{"compound": "V_N near the Si₃N₄/Si(111) interface", "system": "2.9 Å into the amorphous Si3N4 from interface 2, at a site bonded to 3 Si", "method": "r2SCAN meta-GGA", "remark": "one site in one model; includes a wider rearrangement of the stack; the same calculation in HSE06 missed its lab check", "effective Hubbard correlation energy U of the defect at charge 0 [eV]": -2.16}
{"compound": "Si₃₂P₄O₇₄ supercell representing PSG with Si/P = 8", "system": "one Kr atom, at one cell's bottleneck, in a ring of 11 Si, 1 P and 12 O atoms, centred 2.07 Å from the nearest atom of the undisturbed glass, closest contact Kr to O 2.65 Å", "method": "r2SCAN+rVV10", "remark": "not checked against measurements; the glass is a bond-switching model", "permeation barrier (highest point on the lowest-barrier path through the glass, relative to the free gas) [eV]": 1.37, "diffusion activation energy E_D (maximum along the most favourable pathway through the glass, measured from the most stable site) [eV]": 1.70, "ZPVE contribution to the permeation energy barrier [eV]": 0.02}
{"compound": "interstitial B at the Σ5 (210)[001] symmetric tilt grain boundary in L12 Al3Sc", "system": "one solute atom per 1.12 nm²", "method": "DFT (PBEsol)", "remark": "not checked against measurements", "segregation energy for the energetically preferred site, interstitial solute in bulk Al₃Sc as reference (negative = stable segregation) [eV]": -0.97}
{"compound": "amorphous oxide with a metal composition of In:Ga:Zn = 4:1:1", "system": "O atom (bonded to 3 In and 1 Zn; 2.72 Å from the defect) at an O vacancy (charge +2; the missing O was bonded to 3 In and 1 Ga; nearest metals In at 2.2 Å, Ga at 2.2 Å, In at 2.4 Å, In at 2.7 Å and Zn at 3.0 Å)", "method": "r2SCAN meta-GGA", "remark": "not checked against measurements; a learned potential made the glass; includes a lasting rearrangement of the glass; without the cell's charged background, about 0.2 eV higher per unit of positive charge; with the core hole its sign may differ", "O 1s binding energy shift in the initial-state approximation, relative to the O mean in the pristine film [eV]": 0.62, "O 1s binding energy shift in the initial-state approximation, relative to the same atom without the defect [eV]": 0.06}
{"compound": "monoclinic (P21/c) ZrO2", "system": "clamped to the polar phase's (111) plane at +3% biaxial strain, in its own lowest orientation", "method": "DFT-LDA", "remark": "not checked against measurements", "direction-averaged clamped-strain static permittivity": 21.1, "static ε^S_33 in the film frame, long axis at ~55° and twofold axis at ~55° to the film normal, normal within the obtuse monoclinic angle": 21.2, "tr(ε_∞)/3": 5.45, "lowest principal clamped static permittivity ε^S": 17.3, "intermediate principal value of the clamped static dielectric tensor": 22.2, "highest principal static relative permittivity at constant strain": 23.8}
{"compound": "free-standing (001) slab of antipolar orthorhombic (Pbca) Hf₀.₅Zr₀.₅O₂ with 6 cation layers", "system": "indexed on a 10.0 × 5.2 × 5.1 Å cell, Hf and Zr in alternate planes, at +1.5% biaxial strain, bare", "method": "r2SCAN+rVV10", "remark": "not checked against measurements", "specific surface energy (mean of both faces, relative to the equally strained crystal) [J/m²]": 2.09, "energy above the unstrained bulk P21/c phase [meV per cation]": 634.1, "relative energy of the identically strained bulk counterpart (unstrained monoclinic P21/c bulk taken as zero) [meV per cation]": 45.0, "absolute value of the vacuum-level discontinuity across the film [eV]": 0.01}
{"compound": "freestanding (001)-oriented HfO₂ thin film 12 cation layers thick, cut from the ferroelectric orthorhombic Pca2_1 phase", "system": "polar axis c, with 1 × (F⁻ added on the positive face and O replaced by F on the negative face) per 26 Å² cell", "method": "r2SCAN+rVV10", "remark": "not checked against measurements", "mean cation–anion bond length in cation layer 7 (numbered from the positively polarized face) [Å]": 2.131, "mean cation–anion bond length in cation layer 8 (numbered from the positively polarized face) [Å]": 2.131, "mean cation–anion bond length in cation layer 9 (numbered from the positively polarized face) [Å]": 2.131, "mean cation–anion bond length in cation layer 10 (numbered from the positively polarized face) [Å]": 2.132, "mean cation–anion bond length in cation layer 11 (numbered from the positively polarized face) [Å]": 2.133, "mean cation–anion bond length in cation layer 12 (numbered from the positively polarized face) [Å]": 2.086}
{"compound": "amorphous oxide with a metal composition of In:Ga:Zn = 2:3:1", "system": "O atom (bonded to 3 Ga at 1.83 to 1.96 Å), defect-free, quenched sample 2", "method": "r2SCAN with semicore states", "remark": "such values missed their lab check; a learned potential made the glass", "¹⁷O quadrupolar coupling constant C_Q [MHz]": 5.25}
{"compound": "C₃H₃N₂⁻ binding to [Co(H₂O)₆]³⁺ in water (giving [Co(C₃H₄N₂)(OH)(H₂O)₄]²⁺ + H₂O)", "system": "ligand, in any protonation state: pyrazole", "method": "ωB97M-V/SMD//B3LYP-D4 with 12 explicit outer waters", "remark": "this method missed its lab check; the method's mean absolute error on like measurements is 1.8 log units", "log K for binding at 25 °C": 20.0, "standard reaction free energy ΔG° at 25 °C [kJ/mol]": -114.1}
{"compound": "SiC", "space_group": "P63mc", "system": "4H polytype, in uniaxial strain normal to (10-10), lateral lattice held", "method": "r2SCAN meta-GGA", "Si-C bond length (most elongated bond of this type) under a tensile strain of 0% [Å]": 1.885, "Si-C bond length (most elongated bond of this type) under a tensile strain of 1.2% [Å]": 1.900, "Si-C bond length (most elongated bond of this type) under a tensile strain of 3% [Å]": 1.923, "Si-C bond length (most elongated bond of this type) under a tensile strain of 6% [Å]": 1.966, "Si-C bond length (most elongated bond of this type) under a tensile strain of 9% [Å]": 2.017, "Si-C bond length (most elongated bond of this type) under a tensile strain of 12% [Å]": 2.077}
{"compound": "α-cristobalite SiO₂(101) terminated by 4.9 non-geminal single silanol groups per nm²", "system": "reaction O-Hf(NEtMe)3* → O-HfH(NEtMe)2* + MeN=CHMe (β-hydride elimination; following O-H* + Hf(NEtMe)4 → O-Hf(NEtMe)3* + HNEtMe; the grafted Hf is bonded to one O and one OH of the surface), 1.63 nm² cell", "method": "HSE06-D3(BJ)//r2SCAN+rVV10", "remark": "not checked against measurements", "ΔE to the non-interacting products (reaction energy) [eV]": 2.24, "reaction energy to infinitely separated products (best site among those sampled) [eV]": 2.11, "ΔE_r to the adsorbed product state, prior to desorption [eV]": 1.32, "energy of desorption of the gaseous product [eV]": 0.92}
{"compound": "amorphous In-Ga-Zn oxide (In:Ga:Zn = 1:3:6)", "system": "O atom (bonded to 2 Ga and 1 Zn at 1.80 to 2.01 Å), defect-free, quenched sample 3", "method": "r2SCAN with semicore states", "remark": "such values missed their lab check; a learned potential made the glass; the sign means little, as η is near 1", "¹⁷O quadrupolar coupling constant C_Q [MHz]": 5.53}